Computed values

HSE06+D3 gives triclinic Y2Cl2IBr3 (space group P1) a density of 3.428 g/cm³, a mean distance to the nearest neighbour of 2.744 Å, a lattice constant a of 7.125 Å, a lattice constant b of 6.996 Å, a lattice constant c of 7.147 Å and a mean distance from Br to its 2 nearest neighbours of 2.797 Å. r²SCAN predicts that Ca3IrAl3Si2 (space group P-62m) has a density of 4.191 g/cm³, a mean distance to the nearest neighbour of 2.770 Å, a lattice constant a of 6.885 Å, a lattice constant c of 4.338 Å and a mean distance from the Ir site to its 9 nearest neighbours of 2.764 Å. rVV10 predicts that tetragonal CuFeSe2 (space group P-4m2) (remark: not the ground state) has a density of 5.587 g/cm³, a mean distance to the nearest neighbour of 2.451 Å, a lattice constant a of 3.854 Å, a lattice constant c of 5.551 Å and a mean distance from the Cu site to its 8 nearest neighbours of 2.588 Å. In the lab, CuFeSe2 (eskebornite, Pm-3m) shows a density of 5.35 g/cm³ (directly measured). r²SCAN gives tetragonal Pt2CuAl (space group P4/mmm) a density of 14.51 g/cm³, a mean distance to the nearest neighbour of 2.643 Å, a lattice constant a of 3.968 Å, a lattice constant c of 3.494 Å and a mean distance from the Pt site to its 12 nearest neighbours of 2.697 Å.